Task: estimate the DFT (PBE) result for ordered Ge0.25Si0.75O2 in P3 (-1.5% biaxial strain in the (0001) plane).
Answer: hole effective mass (harmonic mean over directions) 1.942 m_0, energy relative to the unstrained structure 2.006 meV atom⁻¹ and avg. in-plane stress (+ = tension) -1.046 GPa

Q: What does DFT (PBE) give for ZrSnO3 in P4mm?
A: The hole effective mass (harmonic mean over directions) is 0.545 m_0.

Q: What does r2SCAN+D3(BJ) give for AlB7N8 in Fmm2 (at 0.5 GPa) (remark: doubtful)?
A: The hole effective mass (harmonic mean over directions) is 1.313 m_0.

Q: What does DFT (PBEsol) give for In2Ca2O5 in C2/c?
A: The hole effective mass (harmonic mean over directions) is 0.684 m_0, the Hill shear modulus is 48.47 GPa, the VRH Young's modulus is 127.3 GPa, the total-energy difference E − E_Ima2 is 76.24 meV atom⁻¹ and the Poisson's ratio (Hill) is 0.313.

Q: What does PBE+D3(BJ) give for In3GaSe4 in P3m1?
A: The hole effective mass (harmonic mean over directions) is 0.121 m_0.

Task: estimate the DFT (PBE) result for ordered Ge2.5Sn0.5N4 in Pm (remark: doubtful).
Answer: hole effective mass (harmonic mean over directions) 5.606 m_0

Q: What does DFT (PBEsol) give for SnSiGe2 in I-42d?
A: The hole effective mass (harmonic mean over directions) is 0.061 m_0.

Q: What does AM05 give for Ga2InY3N6 in P3m1 (remark: doubtful)?
A: The hole effective mass (harmonic mean over directions) is 0.720 m_0.